According to DFT (r2SCAN), Mg14ZrV (Amm2) has an enthalpy of formation of 0.1 eV atom⁻¹.

At the r2SCAN+U+rVV10 level, FeSCl7 (P21/c) shows an enthalpy of formation of -0.6 eV atom⁻¹.

At the DFT (r2SCAN) level, intermetallic Sr$_{5}$Zn$_{2}$In (No. 140) shows an enthalpy of formation of -0.3 eV atom⁻¹.

According to DFT (r2SCAN), AgCu3O4 (P42/m) has an enthalpy of formation of -0.6 eV atom⁻¹.

At the DFT (r2SCAN) level, RaLuSi$_{4}$N$_{7}$ (No. 186) shows an enthalpy of formation of -1.4 eV atom⁻¹.

At the r2SCAN+rVV10 level, C$_{10}$H$_{6}$O$_{4}$N$_{4}$ (No. 69) shows an enthalpy of formation of -0.3 eV atom⁻¹.

At the DFT (r2SCAN) level, NiRh6Pt (P4/mmm) shows an enthalpy of formation of 0.0 eV atom⁻¹.

At the DFT (r2SCAN) level, FePd5As (P4/mmm) shows an enthalpy of formation of -0.3 eV atom⁻¹.

At the r2SCAN+U level, PaFe2DyO8 (I-4m2, #119) shows an enthalpy of formation of -2.6 eV atom⁻¹.

According to DFT (r2SCAN), intermetallic ZrNi$_{5}$Al$_{2}$ (No. 139) has an enthalpy of formation of -0.5 eV atom⁻¹.

At the r2SCAN+rVV10 level, CdPoI6 (C2/m) shows an enthalpy of formation of -0.4 eV atom⁻¹.

At the r2SCAN+rVV10 level, Hg$_{3}$ZrSe$_{2}$Br$_{6}$ (No. 164) shows an enthalpy of formation of -0.9 eV atom⁻¹.

According to DFT (r2SCAN), intermetallic Ba$_{6}$PdAgAu$_{2}$ (No. 146) has an enthalpy of formation of -0.5 eV atom⁻¹.

According to DFT (r2SCAN), SrCa2Pd3Pt6 (R-3m) has an enthalpy of formation of -0.8 eV atom⁻¹.

According to DFT (r2SCAN), Ta5Ru6Al (Immm) has an enthalpy of formation of -0.5 eV atom⁻¹.

At the DFT (r2SCAN) level, CaAu6Ga3 (P1) shows an enthalpy of formation of -0.3 eV atom⁻¹.

At the DFT (r2SCAN) level, intermetallic V$_{6}$FeIr (No. 38) shows an enthalpy of formation of -0.3 eV atom⁻¹.

According to DFT (r2SCAN), intermetallic La$_{2}$PtAu$_{2}$ (No. 12) has an enthalpy of formation of -1.0 eV atom⁻¹.

According to DFT (r2SCAN), intermetallic Mg$_{2}$Ir$_{2}$Ga$_{3}$ (No. 12) has an enthalpy of formation of -0.5 eV atom⁻¹.

At the r2SCAN+rVV10 level, RbHgI (P4/nmm) shows an enthalpy of formation of -1.0 eV atom⁻¹.

At the DFT (r2SCAN) level, SrZnBiF (P4/nmm) shows an enthalpy of formation of -1.9 eV atom⁻¹.

At the DFT (r2SCAN) level, lanthanum palladium arsenide (La$_{2}$Pd$_{8}$As) (No. 38) shows an enthalpy of formation of -0.8 eV atom⁻¹.

At the DFT (r2SCAN) level, titanium niobium germanide (TiNb$_{2}$Ge) (No. 63) shows an enthalpy of formation of -0.4 eV atom⁻¹.

According to DFT (r2SCAN), CuCrHfS4 (P2) has an enthalpy of formation of -1.2 eV atom⁻¹.

At the r2SCAN+rVV10 level, indium chloride (In$_{5}$Cl$_{9}$) (No. 167) shows an enthalpy of formation of -1.3 eV atom⁻¹.

At the r2SCAN+rVV10 level, C36H20F8N4O8 (P-1) shows an enthalpy of formation of -0.4 eV atom⁻¹.

At the DFT (r2SCAN) level, Ta2Nb4C3P3 (C2/c) shows an enthalpy of formation of -0.9 eV atom⁻¹.

At the DFT (r2SCAN) level, yttrium tungsten silicide (Y$_{2}$W$_{3}$Si$_{4}$) (No. 14) shows an enthalpy of formation of -0.5 eV atom⁻¹.

At the DFT (r2SCAN) level, intermetallic Sr$_{2}$NiSn$_{3}$ (No. 69) shows an enthalpy of formation of -0.5 eV atom⁻¹.

According to r2SCAN+rVV10, InSiPo (No. 166) has an enthalpy of formation of -0.1 eV atom⁻¹.

According to r2SCAN+rVV10, rubidium potassium silver bromide (Rb$_{3}$K$_{4}$AgBr$_{8}$) (No. 12) has an enthalpy of formation of -1.7 eV atom⁻¹.

At the DFT (r2SCAN) level, lanthanum magnesium rhodium silicide (La$_{2}$MgRh$_{3}$Si$_{4}$) (No. 115) shows an enthalpy of formation of -0.9 eV atom⁻¹.